Simulation summary

- Sc₃SeBr₇ (P3m1): r2SCAN+SOC valence-band spin splitting 30 meV, linear spin-splitting coefficient for holes 0.28 eV Å, SOC-induced conduction-band spin splitting 0.00 meV
- C12H4F4I2N2 (P-1): r2SCAN+SOC valence-band spin splitting 0.00 meV, linear spin-splitting coefficient for holes 0.00 eV Å, SOC-induced conduction-band spin splitting 0.00 meV, spin-splitting coefficient αCB 0.00 eV Å
- Ra₂PCl (R3̄m): r2SCAN+SOC valence-band spin splitting 0.00 meV, linear spin-splitting coefficient for holes 0.00 eV Å, SOC-induced conduction-band spin splitting 0.00 meV, spin-splitting coefficient αCB 0.00 eV Å
- PtSO4 (Ibam): r2SCAN+SOC valence-band spin splitting 0.00 meV, linear spin-splitting coefficient for holes 0.00 eV Å, SOC-induced conduction-band spin splitting 0.00 meV, spin-splitting coefficient αCB 0.00 eV Å
- K₅AtCl₄ (R3̄m): r2SCAN+SOC valence-band spin splitting 0.00 meV, linear spin-splitting coefficient for holes 0.00 eV Å, SOC-induced conduction-band spin splitting 0.00 meV, spin-splitting coefficient αCB 0.00 eV Å
- C₁₂H₉ClN₂S (P1̄): r2SCAN+SOC valence-band spin splitting 0.00 meV, linear spin-splitting coefficient for holes 0.00 eV Å, SOC-induced conduction-band spin splitting 0.00 meV, spin-splitting coefficient αCB 0.00 eV Å
- RbBiBe₂F₈ (R32): r2SCAN+SOC valence-band spin splitting 0.00 meV, SOC-induced conduction-band spin splitting 15 meV, spin-splitting coefficient αCB 0.06 eV Å
- Ba₄AlNbO₈ (Cmmm): r2SCAN+SOC valence-band spin splitting 0.00 meV, linear spin-splitting coefficient for holes 0.00 eV Å, SOC-induced conduction-band spin splitting 0.00 meV, spin-splitting coefficient αCB 0.00 eV Å
- SrHfSi₂O₇ (P2₁/c): r2SCAN+SOC valence-band spin splitting 0.00 meV, linear spin-splitting coefficient for holes 0.00 eV Å, SOC-induced conduction-band spin splitting 0.00 meV, spin-splitting coefficient αCB 0.00 eV Å
- C12H19N3O4 (Pc): r2SCAN+SOC valence-band spin splitting 0.00 meV, SOC-induced conduction-band spin splitting 0.00 meV
- LiGa(SeO₄)₂ (C2/m): r2SCAN+SOC valence-band spin splitting 0.00 meV, linear spin-splitting coefficient for holes 0.00 eV Å, SOC-induced conduction-band spin splitting 0.00 meV, spin-splitting coefficient αCB 0.00 eV Å
- Cs₂SrZnCl₆ (Fm3̄m): r2SCAN+SOC valence-band spin splitting 0.00 meV, linear spin-splitting coefficient for holes 0.00 eV Å, SOC-induced conduction-band spin splitting 0.00 meV, spin-splitting coefficient αCB 0.00 eV Å
- K3TaF8 (P63mc): r2SCAN+SOC valence-band spin splitting 0.00 meV, SOC-induced conduction-band spin splitting 0.00 meV
- TlCaSbI₆ (P312): r2SCAN+SOC valence-band spin splitting 210 meV, linear spin-splitting coefficient for holes 0.83 eV Å, SOC-induced conduction-band spin splitting 16 meV, spin-splitting coefficient αCB 0.46 eV Å
- SrLaO₂I (Cmcm): r2SCAN+SOC valence-band spin splitting 0.00 meV, linear spin-splitting coefficient for holes 0.00 eV Å, SOC-induced conduction-band spin splitting 0.00 meV, spin-splitting coefficient αCB 0.00 eV Å
- Ra₂OIF (C2/m): r2SCAN+SOC valence-band spin splitting 0.00 meV, linear spin-splitting coefficient for holes 0.00 eV Å, SOC-induced conduction-band spin splitting 0.00 meV, spin-splitting coefficient αCB 0.00 eV Å